HfZr2TiO8 (Pmm2) by MACE-MPA-0 (machine-learned potential) -> energy of formation -3.41 eV per atom
rhombohedral V5C2N3 (No. 166), under 8 GPa pressure by LDA -> volume 8.3 Å³ per atom
orthorhombic TlInAsBr (No. 69), (001) in-plane biaxial strain of +1.5% by PET-MAD-S 1.6 (machine-learned potential) -> energy relative to the unstrained cell 2.219 meV/atom, mean in-plane stress, positive in tension 0.804 GPa
tetragonal RuFe2Pt (No. 123), (001) in-plane biaxial strain of -0.5% by PBEsol -> density of states within about 0.4 eV of the Fermi level 1.048 states/eV per atom, largest spin moment on one atom 2.464 μB, energy relative to the unstrained cell 0.632 meV/atom, mean in-plane stress, positive in tension -1.206 GPa
ilmenite-type MnSnO3 (No. 148) by SCAN -> calculated smallest direct gap 0.656 eV
tetragonal ordered Mg0.4Zn0.6O (No. 119), uniaxial [001] strain of -1.5% by PBEsol -> energy relative to the unstrained cell 0.455 meV/atom, uniaxial stress, positive in tension -0.743 GPa
rhombohedral ordered Na0.5Li0.5NbO3 (No. 146), (0001) in-plane biaxial strain of +1.2% by PET-MAD-S 1.6 (machine-learned potential) -> volume 11.6 Å³ per atom
4H-Ge (P63/mmc) by PBEsol (remark: doubtful: it includes the strain energy of another functional's geometry) -> energy relative to the P43212 structure -106.1 meV/atom
rhombohedral Sc6InN7 (No. 166) by PET-MAD-S 1.6 (machine-learned potential) -> volume 11.4 Å³ per atom
Sr3NiFe2O6 (P4/mmm) by SevenNet-l3i5 (machine-learned potential) -> lowest optical phonon at the zone centre (negative if imaginary) 72.61 cm⁻¹
rhombohedral GaAlO3 (No. 155), R32-ordered, unlike-pair fraction 12% by LDA (remark: doubtful: it includes the strain energy of another functional's geometry) -> energy relative to the R32 order with 75% unlike pairs 0.863 meV/atom
GaTe, isolated sheet by PBEsol -> hole mass (harmonic mean over directions) 2.220 m_e
YTaO4 (P-4m2) by PBEsol -> hole mass (harmonic mean over directions) 1.369 m_e
PTeAsSe2, isolated sheet, uniaxially strained in-plane by +1.5%, normal to a shortest lattice vector by PBE -> lattice constant a 3.779 Å, lattice constant b 10.06 Å, mean distance to the nearest neighbour 2.507 Å, height between the outermost atoms 5.524 Å, shortest distance from Te to its first shell of neighbours 2.639 Å, longest distance from Te to its first shell of neighbours 2.804 Å
orthorhombic Ge2Si (No. 44), under 8 GPa pressure by GW (G₀W₀@PBEsol) -> calculated band gap 0.82 eV
BaAlSiH (P3m1) by LDA -> volume 19.9 Å³ per atom